crystal; system; theory; remark; result
gaseous SbHI; name: hydridoiodoantimony; ωB97M-V//ωB97X-D3(BJ); not checked against measurements; adiabatic electron affinity 1.80 eV
gaseous CoI(CO)2; name: dicarbonyliodocobalt; ωB97M-V//ωB97X-D3(BJ); "not checked against measurements; unsure, as CCSD(T) disagrees; spin-contaminated"; adiabatic electron affinity 1.64 eV
gaseous CF3OH; name: trifluoromethanol; PBE0-D3(BJ)//ωB97X-D3(BJ); not checked against measurements; "adiabatic electron affinity (the anion is in loosely held pieces) 0.71 eV; anion vertical detachment energy (the anion is in loosely held pieces) 3.13 eV"
gaseous C2F5Cl; name: chloropentafluoroethane; B2GP-PLYP-D3(BJ)//ωB97X-D3(BJ); not checked against measurements; "adiabatic electron affinity (the anion is much stretched) 0.66 eV; anion vertical detachment energy (the anion is much stretched) 3.16 eV"
gaseous GaCl(NSi2H6); name: chloro(disilylamido)gallium; ωB97M-V//ωB97X-D3(BJ); not checked against measurements; adiabatic electron affinity 2.98 eV
gaseous AlMe(PH3); name: methyl(phosphine)aluminium; CCSD(T)//ωB97X-D3(BJ); "not checked against measurements; more diffuse functions might bind the anion more; the ion is at best metastable"; "adiabatic electron affinity 0.06 eV; anion vertical detachment energy 0.29 eV"
gaseous RhF2Cl; name: chlorodifluororhodium; r2SCAN-D4//ωB97X-D3(BJ); "not checked against measurements; a ground state's spin is unsure"; "adiabatic electron affinity 3.26 eV; anion vertical detachment energy 3.51 eV"
gaseous Si; name: silicon atom; ωB97M-V//ωB97X-D3(BJ); not checked against measurements; adiabatic electron affinity 1.28 eV
gaseous IrI4; name: iridium tetraiodide; ωB97M-V//ωB97X-D3(BJ); "not checked against measurements; a ground state's spin is unsure"; adiabatic electron affinity 4.15 eV
gaseous Co(CO)2(NO)(NH3); name: amminedicarbonyl(nitrosyl)cobalt; PBE0-D3(BJ)//ωB97X-D3(BJ); "not checked against measurements; the ion is at best metastable"; "adiabatic electron affinity 0.47 eV; anion vertical detachment energy 1.08 eV"
gaseous MoCl2(NEt2); name: dichloro(diethylamido)molybdenum; ωB97M-V//ωB97X-D3(BJ); not checked against measurements; adiabatic electron affinity 1.32 eV
gaseous CHF2CF2CH2F; name: 1,1,2,2,3-pentafluoropropane; PBE0-D3(BJ)//ωB97X-D3(BJ); "not checked against measurements; the ion is at best metastable"; adiabatic electron affinity (the anion is in loosely held pieces) 0.02 eV
gaseous BMe(NCO); name: (isocyanato)(methyl)boron; ωB97M-V//ωB97X-D3(BJ); not checked against measurements; adiabatic electron affinity 0.61 eV
gaseous AlHF2; name: difluorohydridoaluminium; PBE0-D3(BJ)//ωB97X-D3(BJ); not checked against measurements; "adiabatic electron affinity 0.63 eV; anion vertical detachment energy 1.59 eV"
gaseous Ir(MeCp)(cod); name: (1,5-cyclooctadiene)(methylcyclopentadienyl)iridium; ωB97M-V//ωB97X-D3(BJ); "not checked against measurements; the ion is at best metastable"; "adiabatic electron affinity -0.79 eV; anion vertical detachment energy 0.34 eV"
gaseous GaMe3(OH2); name: aquatrimethylgallium; PBE0-D3(BJ)//ωB97X-D3(BJ); "not checked against measurements; the ion is at best metastable; a dipole-bound anion wouldn't show in this basis"; adiabatic electron affinity (the anion is in loosely held pieces) -0.07 eV